Simulation summary

1. TiPt2CuAl2 (P2/m), (110) surface, 11.3 Å film: DFT-HSE06 near-Fermi-level density of states (DOS, window half-width ≈ 0.2 eV) 0.329 states/eV per atom